- single In adatom on monolayer WSe2: transition-state theory on PBEsol with r2SCAN+rVV10's prefactor (remark: the same calculation in r2SCAN+rVV10 missed its lab check on barriers; only a scale, as the barrier is under 3 kT) rate per path of hopping in the easiest direction (250 °C) 7.7e+10 s⁻¹, rate per path of hopping in the easiest direction (400 °C) 1.4e+11 s⁻¹
- wurtzite AlN (space group P63mc), Pt on Al's site, charge +1, 2 unpaired electrons, no free-carrier scattering, 1e20 defects/cm³, averaged over directions: r2SCAN + T-matrix and Boltzmann transport (remark: this method missed its lab check on dopants that give free carriers; the defect's scattering is probably a little low; leaves out scattering by the defect's spin or reorientation) lattice thermal conductivity at 300 K (with only the defect's force-constant change) 155 W/(m K)
- ferroelectric orthorhombic ZrO2 (space group Pca21) with 3.12% of the anion sites occupied by S, polarization flipped uniformly in a stress-free Zr32O62S2 cell, polar layers and nonpolar spacers trading roles: PBEsol (remark: not checked against measurements) switching barrier 75.1 meV per formula unit, energy of the reversed state relative to the start, with the dopants left in place 34.4 meV per formula unit, spontaneous polarization (half the charge switched along c) 55.6 μC/cm²
- clean (100) surface of germanium with p(2×2) ordering of buckled dimers, C atom (bonded to 2 C and F; one of 2 alike) of intact adsorbed hexafluorobutadiene, coverage 0.78 × 10¹⁴ cm⁻²: r2SCAN ΔSCF on r2SCAN+rVV10 geometries (remark: not checked against measurements) initial-state part of the C 1s shift (relative to C bonded to 2 C and F in gaseous C4F6) -0.22 eV
- gaseous Mo(NtBu), name: (tert-butylimido)molybdenum: binary-encounter-Bethe (BEB) theory on G0W0 levels//ωB97X-D3(BJ) (remark: not checked against measurements; a ground state's spin is unsure) total electron-impact ionization cross section at 50 eV 20.6 Å², total electron-impact ionization cross section at 70 eV 21.1 Å², total electron-impact ionization cross section at 100 eV 20.2 Å², total electron-impact ionization cross section at 200 eV 15.7 Å², total electron-impact ionization cross section at 500 eV 9.07 Å², total electron-impact ionization cross section at 1000 eV 5.47 Å²
- baddeleyite-type hafnium oxide, (In_Hf + Ti_Hf) complex, charge -1, atom: Ti with 7 O at 1.83 to 2.40 Å, part of the defect: HSE06 ΔSCF on r2SCAN geometries (remark: such values missed their lab check, which had only other elements) core-level Ti 2p binding-energy shift (relative to Ti on Hf's site at charge 0) -0.33 eV
- amorphous indium-zinc oxide (1:5 In:Zn), O atom (of a hydroxyl; neighbours Zn at 1.99 Å (which has 4 O), Zn at 2.00 Å (4 O), Zn at 2.08 Å (4 O); H at 0.977 Å; 0.98 Å from the defect) at interstitial H (charge +1; as a hydroxyl; nearest metals Zn at 2.5 Å, Zn at 2.5 Å, Zn at 2.5 Å, Zn at 2.6 Å and Zn at 2.7 Å): r2SCAN with a full core hole (remark: such values missed their lab check; a learned potential made the glass) shift of the onset of the O K-edge absorption (relative to the same atom without the defect) 2.21 eV, shift of the centroid of the O K-edge absorption (relative to the same atom without the defect) 1.00 eV
- Al4Sb3As (space group P-43m), interstitial Co, an ordered alloy: DD-RSH-CAM (remark: a lower state may be missing; spin-orbit coupling matters here, and is left out; a less sure level; less sure for a partly filled d or f shell; this method missed its lab check) transition level above valence band (+2/+1) 0.36 eV, transition level below conduction band (+2/+1) 1.11 eV
- zinc selenide, (Cl_Se + N_Se) complex, charge 0, Cs symmetry, local vibrational mode: the 4th highest of 4, mostly of atoms other than the defect's N: r2SCAN (remark: may lie within the host's longitudinal optical band) harmonic wavenumber 263 cm-1
- layered hexagonal (held flat) AlN with Zn on 8.33% of the cation sites and Ge on 8.33% of the cation sites, stress-free, one quasi-random Al40Zn4Ge4N48 cell: PBEsol (remark: not checked against measurements) lattice constant a 3.306 Å, lattice constant c 4.230 Å
- amorphous gallium-zinc oxide (5:1 Ga:Zn), Ga atom (with a share of the trapped electrons; neighbours O at 1.86, 1.94, 1.97 and 2.02 Å; nearest metal Ga at 2.60 Å; 1.61 Å from the defect) at an O vacancy (charge 0; the missing O was bonded to 3 Ga; nearest metals Ga at 1.4 Å, Ga at 1.6 Å, Ga at 2.0 Å, Ga at 2.8 Å and Zn at 3.1 Å): LAK on r2SCAN geometries (remark: such values missed their lab check; a learned potential made the glass) quadrupole coupling C_Q of ⁷¹Ga 11.0 MHz, field-gradient asymmetry η 0.37
- protolytic elimination of HCl from SiHCl3 + CH3C(O)OH to form SiHCl2OC(CH3)(O) in the gas phase: r2SCAN-D4 on a saddle from the learned potential OrbMol-v2 (remark: not checked against measurements; DFT didn't confirm this saddle) transition-state electronic energy relative to the separated reactants (singlet path) 31.6 kJ/mol
- CH3CHCH adspecies on the Al termination of NiAl(100): rev-vdW-DF2 (remark: this method missed its lab check) formation energy (against CH4(g) and H2(g)) 1.75 eV
- CO2 adsorbed on Si-terminated tetragonal MoSi2(112) precovered with 12.1 O per nm², 1.24 nm² cell: rev-vdW-DF2 (remark: this method missed its lab check on clean surfaces; the surface itself rearranges; the layer rearranges into a higher form than its reference, and a lower one may exist; the layer has a lower arrangement that the search missed; may include a further rebuilding of the surface) adsorption energy (negative if bound) -0.39 eV, change in adsorption energy from the clean surface (positive if weaker) 0.46 eV
- added sulfur atom in amorphous WSi2, in one cell, at the most stable site, with nearby atoms W 2.34, W 2.40, W 2.40, Si 2.41 Å away: r2SCAN (remark: a most stable site has a host atom moved to another place, and a lower one may have been missed; a learned potential made the glass) Bader charge of S -0.99 e, rough partial volume of S 19.1 Å³, largest displacement of a host atom (one of W) 2.21 Å
- reactant complex of the gas-phase oxidative addition Ru(tmm)(CO)2 + SiHCl3 → RuH(SiCl3)(tmm)(CO)2, singlet; tmm: trimethylenemethane: PW6B95-D3(BJ)//ωB97X-D3(BJ) (remark: not checked against measurements) enthalpy at 298 K relative to the separated reactants -55.2 kJ/mol
- zinc oxide, Pt_Zn, total spin moment of 0 μB in the 0 charge state and 1 μB in the -1 charge state, with a metastable structure in the 0 charge state: DD-r2SCAN + one-dimensional multiphonon theory with HSE06 coupling (remark: a lower electronic state was found; such values missed their lab check badly, and real capture can be far faster) direct multiphonon capture cross-section at 300 K (electron capture at charge 0) 6.1e-14 cm²
- ordered AlSb0.5As0.5 (space group P-4m2, #115), Ca_Al, chemically ordered alloy: r2SCAN+rVV10 unpaired electrons (charge 0) 1, unpaired electrons (charge -1) 0.0
- parallel bilayer of WSi2N4 on MoSi2N4 sliding from AbBcBbA BcCaCcB to AbBcBbA CaAbAaC stacking, stacking written from the bottom layer up, anion sites capitalized, lattice mismatch fully accommodated by strain: optB86b-vdW (remark: not checked against measurements; this method probably binds layers somewhat too strongly) interlayer binding energy (in AbBcBbA CaAbAaC stacking) 27.01 meV/Å², sliding barrier (out of AbBcBbA CaAbAaC stacking) 11.72 meV per unit cell, sliding barrier per area (out of AbBcBbA CaAbAaC stacking) 1.603 meV/Å², sliding barrier (out of AbBcBbA BcCaCcB stacking) 11.67 meV per unit cell
- gaseous InH2, name: indium dihydride: binary-encounter-Bethe (BEB) theory on G0W0 levels//ωB97X-D3(BJ) (remark: not checked against measurements) total electron-impact ionization cross section at 8 eV 0.0615 Å², total electron-impact ionization cross section at 10 eV 0.431 Å², total electron-impact ionization cross section at 12 eV 0.967 Å², total electron-impact ionization cross section at 15 eV 1.85 Å², total electron-impact ionization cross section at 20 eV 3.12 Å², total electron-impact ionization cross section at 30 eV 4.56 Å²
- gallium nitride, (Mn_Ga + Vac_N) complex, charge +2, spin 3/2, about Cs symmetry, nucleus: Mn with 3 N at 1.90 to 1.91 Å, part of the defect and with the most spin: PBEsol on HSE06 geometries (remark: not checked against measurements; may be spin-contaminated) quadrupole coupling eQVzz/h of ⁵⁵Mn -79.5 MHz
- an Al vacancy near the interface of SiO2 on the polar faces of Al0.25Ga0.75N, 3.9 Å into the Al0.25Ga0.75N from interface 2, the N face, (000-1), of Al0.25Ga0.75N against SiO2, at a site bonded to 4 N, Fermi level at the VBM of Al0.25Ga0.75N, against fcc Al: HISS (remark: one site in one model; not converged with the cell's size; a hybrid's energy for a metal is a doubtful reference; not checked against measurements) formation energy (charge -2) 13.98 eV
- amorphous InGaZnO_x (In/Ga/Zn molar ratio 2/1/1), O atom (bonded to 2 In and 1 Zn; 3.85 Å from the defect) at an O vacancy with one H 2.3 Å away (charge -1; as H on metal; the missing O was bonded to 1 In and 2 Ga; the metals nearest to the vacant site are Ga at 1.7 Å, In at 1.7 Å, Ga at 2.2 Å, Zn at 3.2 Å and In at 3.2 Å): r2SCAN (remark: such values missed their lab check; a learned potential made the glass; it may ionize in a larger cell; metals trap two of the electrons, and in HSE06 such forms are almost never as stable as charge +1) quadrupole coupling C_Q of ¹⁷O 4.61 MHz, field-gradient asymmetry η 0.36
- amorphous InGaZnO_x (In/Ga/Zn molar ratio 3/2/1), O atom (bonded to 1 In and 2 Ga at 1.86 to 2.09 Å), defect-free, melt-quenched sample 5: HSE06 on r2SCAN geometries (remark: such values missed their lab check; a learned potential made the glass) quadrupole coupling C_Q of ¹⁷O 4.99 MHz
- TaN (space group P-62m), Au migration by the interstitial mechanism: PBEsol on r2SCAN geometries (remark: not checked against measurements) migration barrier (along [001]) 3.23 eV, upper bound on the migration barrier (in all three dimensions) 3.70 eV, energy of the true interstitial above the lowest form, where it takes a host atom's site 0.77 eV, migration barrier as a true interstitial, never resting on a host atom's site 2.93 eV
- monoclinic zirconia, Tc_Zr, M_tot = 1 μ_B at q = +2, M_tot = 2 μ_B at q = +1: r2SCAN (remark: such energies were too low in their lab check) vertical emission energy if radiative (electron capture at charge +2) 2.55 eV
- cubic tantalum carbide, vacancy-assisted diffusion of substitutional B on C sites, path: the lowest for long-range travel: PBEsol (remark: a rival form or path lies close; not checked against measurements) migration volume (positive if pressure raises the barrier) 3.9 Å³, slope of the migration barrier with tensile biaxial strain in the (001) plane (minimum over orientations) -212 meV/%, slope of the migration barrier with tensile biaxial strain in the (001) plane (maximum over orientations) -60 meV/%, slope of the migration barrier with tensile strain under uniaxial stress along [100] (minimum over orientations) -126 meV/%, slope of the migration barrier with tensile strain under uniaxial stress along [100] (maximum over orientations) 4 meV/%
- Pt_i in amorphous TaB2, relaxed from the largest voids, site-averaged: PBEsol on r2SCAN geometries (remark: the same calculation in r2SCAN missed its lab check; a learned potential made the glass; some hops end in hardly any well; single hops understate the barrier to diffusion) barrier of the easiest single hop 2.04 eV, solution energy at the easiest hop's saddle (against bulk Pt) 2.30 eV
- Ti2CN (space group I4_1/amd, #141), vacancy-assisted Hf migration, ordered alloy, substitutional on the Ti site, paired with a Ti vacancy: RPBE on r2SCAN geometries (remark: the same calculation in r2SCAN missed its lab check) activation energy of diffusion at a fixed vacancy concentration 4.22 eV
- substitutional C on the N site near the interface of Si3N4 on the polar faces of GaN, distance from interface 2 6.0 Å, within GaN, (000-1) N-face in contact with Si3N4: HSE06 (remark: one site in one model; shallow levels aren't counted) stable charge across the gap of GaN -1 e
- alpha-Al2O3 (space group R-3c), Hf on Al's site next to interstitial O, charge +2, spin 1/2, about C1 symmetry, nucleus: Al with 6 O at 1.75 to 1.93 Å, 1.78 Å from the atom with the most spin: PBEsol on HSE06 geometries (remark: the isotropic part lacks core polarization) isotropic ²⁷Al hyperfine coupling a -17.1 MHz, axial ²⁷Al hyperfine coupling b (A∥ = a + 2b) 0.71 MHz
- diamond cubic Si (space group Fd-3m), N on Si's site next to S on Si's site, charge 0, spin 1/2, about C3v symmetry, nucleus: Si with 4 Si at 2.35 to 2.41 Å, 5.92 Å from the atom with the most spin, mean of 6 alike: DD-PBE0 on HSE06 geometries (remark: the cell is far too small for this state; sensitive to the k-mesh; rough, as it's sensitive to the k-mesh; the isotropic part lacks core polarization) isotropic ²⁹Si hyperfine coupling a -13.1 MHz, axial ²⁹Si hyperfine coupling b (A∥ = a + 2b) -0.47 MHz